DFT results

Crystal & System & Theory & Remark & Result \\
\hline
polar orthorhombic ZrO2 (space group Pca2_1) with 12.5% of the cations replaced by Y and 6.25% by Mo & unstressed, a single quasi-random Zr26Y4Mo2O64 supercell, uniform P reversal in which polar and spacer layers trade places & DFT (PBEsol) & not checked against measurements & barrier height for polarization switching 18.2 meV per formula unit; energy difference between the reversed and initial states at fixed dopant positions 4.8 meV per formula unit; ferroelectric polarization Ps along c, half of the total reversal 2P_s 47.5 μC/cm2 \\
Ti-substituted Pca2₁ Hf0.5Zr0.5O2, 3.12% of cation sites & unstressed, a single quasi-random Zr16Hf15TiO64 supercell, uniform P reversal in which polar and spacer layers trade places & HSE06 on r2SCAN+rVV10 geometries & not checked against measurements; may be too low, as this method's own top may lie elsewhere; another path to the same state is lower & barrier height for polarization switching 40.0 meV per formula unit \\